HfAgYS₄ (Imma, #74), neutral sulfur on the hafnium site, 28 atoms/cell; DSH; calculated largest energy gap near the Fermi level: 1.490 eV; calculated energy gap between occupied and unoccupied states: 1.490 eV
chalcopyrite ZnSiAs2 (I-42d), Sb substituting for Zn, 1 in 16; DFT-HSE06; calculated largest energy gap near the Fermi level: 0.447 eV; calculated energy gap between occupied and unoccupied states: 0.000 eV [observed: undoped ZnSiAs2 (chalcopyrite, I-42d): band gap 1.7 eV (298 K)]
ordered MoSe₁.₂₅Te₀.₇₅ (P1, #1), phosphorus substitutional on tellurium (site 1 of 3), substituted fraction x = 1/6; HSE06+D3(BJ); calculated largest energy gap near the Fermi level: 0.548 eV; calculated energy gap between occupied and unoccupied states: 0.000 eV
Ga₄CdO₇ (C2/c, #15), nickel substitutional on gallium (site 2 of 2), substituted fraction x = 1/8; DFT-HSE06; calculated largest energy gap near the Fermi level: 3.104 eV; calculated energy gap between occupied and unoccupied states: 3.104 eV; cell spin magnetic moment: 3 μ_B; largest on-site spin moment: 2.064 μ_B